gas-phase reaction AlF(OH)2 → AlF(OH) + OH
functional: r²SCAN-D4//PBE0-D3(BJ)
remark: not checked against measurements
bond dissociation enthalpy at 298 K: 514.3 kJ mol⁻¹

polar Pca2₁ phase of ZrO2 with 12.5 cat.% La and 12.5 cat.% Nb, fully relaxed, one Zr24La4Nb4O64 SQS, uniform switching through the tetragonal P4_2/nmc structure
functional: DFT-LDA
remark: not checked against measurements; the polar phase is strongly distorted
energy barrier for polarization reversal: 8.4 meV per formula unit
ΔE between final and initial polarization states, E_final − E_initial, with dopants kept on their original sites: -5.0 meV per formula unit
switched charge density along c divided by two (P_s): 45.3 μC/cm2